DFT results

| crystal | theory | remark | log10 of an upper bound on the high-pressure rate constant in s⁻¹ (200 °C) | log10 of an upper bound on the high-pressure rate constant in s⁻¹ (300 °C) | log10 of an upper bound on the high-pressure rate constant in s⁻¹ (400 °C) |
|---|---|---|---|---|---|
| the gas-phase reaction [YMe3]2 → 2 YMe3 | a collision-limit estimate on r²SCAN-D4//PBE0-D3(BJ) | not checked against measurements | -5.3 | -1.0 | 1.9 |
| gas-phase reaction Nb(vinyl)F4 → NbF4 + vinyl | a collision-limit estimate on CCSD(T)//PBE0-D3(BJ) | not checked against measurements | -10.5 | -5.3 | -1.7 |